Simulation summary

PBEsol gives a two-dimensional (2D) nanosheet of CO2Sn2 (under an in-plane biaxial strain of +1.5%) an ionisation energy of 7.13 eV.

PBEsol predicts that CoAg (R-3m) (spins alternating (11-20) planes) has a mean density of states in a window of roughly ±0.4 eV centred on E_F of 1.532 states/eV per atom, a max. atomic spin moment m_s of 1.439 μB and a ΔE vs. the FM-initialized calculation of 177.8 meV per Co atom.